Calculated properties

Formula & Space group & Theory & Remark & Bulk/shear modulus ratio & P-wave velocity V$_P$ [km s⁻¹] & Transverse sound velocity [km s⁻¹] & Mean sound speed [km s⁻¹] & Characteristic Debye temperature Θ [K] & Minimum lattice contribution to the thermal conductivity [W/m-K] \\
\hline
V$_2$NbSr$_3$O$_9$ & No. 3 & r2SCAN+U & - & 1.64 & 7.56 & 4.38 & 4.87 & 631 & 1.7 \\
C$_{13}$H$_{13}$F$_3$O$_2$ & No. 2 & r2SCAN+rVV10 & - & 1.94 & 3.67 & 2.03 & 2.26 & 325 & 1.0 \\
Cu8Ga & I4/mmm & r2SCAN & metallic, and in good metals electrons carry most of the heat & 3.00 & 5.00 & 2.40 & 2.70 & 354 & 1.1 \\
AuPd$_5$As$_2$ & No. 71 & r2SCAN & metallic, and in good metals electrons carry most of the heat & 5.33 & 4.04 & 1.57 & 1.78 & 208 & 0.62 \\
ZnNi$_3$Sc$_2$ & No. 194 & r2SCAN & metallic, and in good metals electrons carry most of the heat & 2.39 & 5.73 & 2.97 & 3.32 & 410 & 1.1 \\
TiZnGd$_2$O$_6$ & No. 14 & r2SCAN & - & 2.38 & 6.18 & 3.21 & 3.59 & 471 & 1.4 \\
GaAgSeS & No. 24 & r2SCAN & - & 3.62 & 4.00 & 1.80 & 2.03 & 212 & 0.52 \\
VB$_4$O$_7$ & No. 63 & r2SCAN+U & - & 1.67 & 10.4 & 5.97 & 6.63 & 998 & 3.2 \\
Al$_2$PdIrCo$_2$Mn$_2$ & No. 115 & r2SCAN & metallic, and in good metals electrons carry most of the heat & 1.93 & 5.72 & 3.17 & 3.53 & 447 & 1.2 \\
Pt$_3$Sr$_2$O$_9$ & No. 197 & r2SCAN & metallic, and in good metals electrons carry most of the heat & 1.66 & 4.14 & 2.39 & 2.66 & 326 & 0.84 \\
ScZr2Ni3Al3 & Amm2 & r2SCAN & metallic, and in good metals electrons carry most of the heat & 2.26 & 6.21 & 3.28 & 3.67 & 435 & 1.1 \\
Al$_7$Mg$_2$Sr$_3$ & No. 166 & r2SCAN & metallic, and in good metals electrons carry most of the heat & 1.30 & 5.87 & 3.62 & 3.99 & 417 & 0.90 \\
Bi$_2$La$_4$S$_9$ & No. 62 & r2SCAN+rVV10 & - & 2.23 & 4.55 & 2.41 & 2.69 & 276 & 0.62 \\
BiInBa & No. 156 & r2SCAN+rVV10 & - & 2.05 & 2.78 & 1.51 & 1.69 & 150 & 0.29 \\
IrScSi$_3$ & No. 107 & r2SCAN & metallic, and in good metals electrons carry most of the heat & 2.93 & 5.53 & 2.68 & 3.01 & 355 & 0.95 \\
AuCu$_2$Ni & No. 139 & r2SCAN & metallic, and in good metals electrons carry most of the heat & 3.46 & 4.42 & 2.02 & 2.28 & 290 & 0.86 \\
C$_3$H$_{10}$I$_3$NO$_3$Pb & No. 5 & r2SCAN+rVV10 & - & 3.12 & 2.44 & 1.16 & 1.30 & 156 & 0.43 \\
Sr2Cu2Sn & Immm & r2SCAN & metallic, and in good metals electrons carry most of the heat & 1.88 & 3.81 & 2.13 & 2.37 & 242 & 0.53 \\
Ca5Zn2Sn5 & Immm & r2SCAN & metallic, and in good metals electrons carry most of the heat & 1.61 & 4.17 & 2.43 & 2.70 & 269 & 0.56 \\
CoV$_{12}$Si$_3$ & No. 47 & r2SCAN & metallic, and in good metals electrons carry most of the heat & 1.99 & 7.56 & 4.15 & 4.62 & 591 & 1.6 \\
Hf3RhIr2Al3 & P-62m & r2SCAN & metallic, and in good metals electrons carry most of the heat & 3.04 & 4.61 & 2.21 & 2.48 & 288 & 0.76 \\
ErNbO4 & C2/c & r2SCAN & - & 2.43 & 5.78 & 2.98 & 3.33 & 434 & 1.2 \\
C14H6CaCuN2O8 & P21/c & r2SCAN+rVV10 & - & 2.60 & 4.36 & 2.20 & 2.46 & 335 & 1.0 \\
Mo$_2$V$_9$ & No. 12 & r2SCAN & metallic, and in good metals electrons carry most of the heat & 5.03 & 5.88 & 2.33 & 2.64 & 329 & 1.0 \\
cesium dinitramide & No. 29 & r2SCAN & - & 2.31 & 2.72 & 1.43 & 1.59 & 187 & 0.48 \\
TiZr$_2$MgN & No. 123 & r2SCAN & metallic, and in good metals electrons carry most of the heat & 1.74 & 6.78 & 3.87 & 4.30 & 496 & 1.2 \\
Co$_3$LaO$_6$ & No. 12 & r2SCAN+U & - & 2.01 & 6.77 & 3.70 & 4.13 & 543 & 1.5 \\
Hf2InGa & P4/mmm & r2SCAN & metallic, and in good metals electrons carry most of the heat & 1.92 & 4.09 & 2.27 & 2.53 & 279 & 0.66 \\
M'-dysprosium tantalate & - & r2SCAN & - & 2.10 & 5.41 & 2.92 & 3.26 & 421 & 1.2 \\
SnPd$_2$S$_3$ & No. 164 & r2SCAN & metallic, and in good metals electrons carry most of the heat & 2.55 & 3.70 & 1.88 & 2.10 & 233 & 0.57 \\
Ta$_2$Mg$_3$O$_8$ & No. 15 & r2SCAN & - & 2.35 & 5.45 & 2.84 & 3.18 & 410 & 1.2 \\
C4H7ONICl & P-1 & r2SCAN+rVV10 & - & 2.14 & 2.91 & 1.56 & 1.74 & 229 & 0.65 \\